* matlockite-type BrFSr (P4/nmm), (100) facet, 4.2 Å thick film: revPBE (remark: doubtful: it includes the strain energy of another functional's geometry) surface energy γ 0.0 J m-2
* orthorhombic calcium dichloride (Pnnm), (001) facet, 4.1 Å thick film: MACE-MPA-0 (machine-learned potential) (remark: doubtful) surface energy γ 0.2 J m-2
* Al3InP4 (P3m1), (11-20) facet, 7.9 Å thick film: PET-OMAD-S (machine-learned potential) surface energy γ 0.8 J m-2
* Ga3P2As (I-4m2), (100) surface, 7.8 Å film: DFT-PBE (remark: doubtful: it includes the strain energy of another functional's geometry) surface energy γ 0.7 J m-2
* CoFeNi (Imm2), (010) facet, 8.8 Å thick film: DFT-PBE (remark: doubtful: it includes the strain energy of another functional's geometry) surface energy γ 2.4 J m-2
* Ca2F6Pb (P-3m1), (10-10) facet, 10.3 Å thick film: PBEsol+D3(BJ) (remark: doubtful: it includes the strain energy of another functional's geometry) surface energy γ 1.0 J m-2
* tantalum metal (Ta) (Im-3m), (111) facet, 10.4 Å thick film: DFT (LDA) (remark: doubtful: it includes the strain energy of another functional's geometry) surface energy γ 3.0 J m-2; vs lab value: Ta (bcc, Im-3m): mean surface energy = 2.8 J/m²
* AsGa3Sb2 (I-4m2), (100) facet, 6.3 Å thick film: PBEsol+D3(BJ) (remark: doubtful: it includes the strain energy of another functional's geometry) surface energy γ 0.9 J m-2
* low cristobalite (silicon dioxide), (001) facet, 5.3 Å thick film: PBE+D3 (remark: doubtful: it includes the strain energy of another functional's geometry) surface energy γ 2.0 J m-2; vs lab value: SiO2 (phase not stated): mean surface energy = 0.287 J/m² (surface free energy in vacuo)
* InO3Sc (R3c), (11-20) facet, 5.5 Å thick film: DFT-r2SCAN surface energy γ 1.5 J m-2
* CLi2Sr2Te (Pmn21), (100) facet, 8.2 Å thick film: DFT (LDA) (remark: doubtful: it includes the strain energy of another functional's geometry) surface energy γ 0.5 J m-2
* PPbSY (P4/mmm), (110) facet, 5.7 Å thick film: DFT-PBEsol surface energy γ 0.5 J m-2
* trisilver tetroxide (Ag3O4) (P21/c), (010) facet, 4.6 Å thick film: PBE+D3(BJ) (remark: doubtful: it includes the strain energy of another functional's geometry) surface energy γ 1.2 J m-2
* FeNiB (Ima2), (010) surface, 7.5 Å film: SevenNet-0 (machine-learned potential) surface energy γ 2.4 J m-2
* aluminium nitride (AlN) (F-43m), (110) facet, 13.8 Å thick film: DFT (LDA) surface energy γ 2.6 J m-2
* InTl (Imma), (110) facet, 11.3 Å thick film: DFT-PBE surface energy γ 0.3 J m-2
* MoSiC2 (P63mc), (11-20) surface, 6.2 Å film: DFT-PBE surface energy γ 1.9 J m-2
* PdSeTe (P21/c), (010) facet, 12.8 Å thick film: DFT-r2SCAN (remark: doubtful: it includes the strain energy of another functional's geometry) surface energy γ 0.4 J m-2
* trinickel carbide (Ni3C) (R-3c), (10-10) facet, 6.5 Å thick film: DFT (LDA) (remark: doubtful: it includes the strain energy of another functional's geometry) surface energy γ 3.0 J m-2
* HfTiSi2 (P21/m), (010) surface, 7.4 Å film: DFT-r2SCAN (remark: doubtful: it includes the strain energy of another functional's geometry) surface energy γ 1.9 J m-2
* tetragonal molybdenum monoboride, (110) facet, 5.5 Å thick film: SevenNet-0 (machine-learned potential) surface energy γ 2.3 J m-2
* mercuric sulfide (HgS) (P63mc), (10-10) facet, 7.2 Å thick film: DFT-PBEsol surface energy γ 0.3 J m-2
* β-molybdenum digermanide, (001) facet, 4.1 Å thick film: PBE+rVV10L (remark: doubtful: it includes the strain energy of another functional's geometry) surface energy γ 1.6 J m-2
* N5Sc4Y (Immm), (010) facet, 9.2 Å thick film: BLYP (remark: doubtful: it includes the strain energy of another functional's geometry) surface energy γ 0.9 J m-2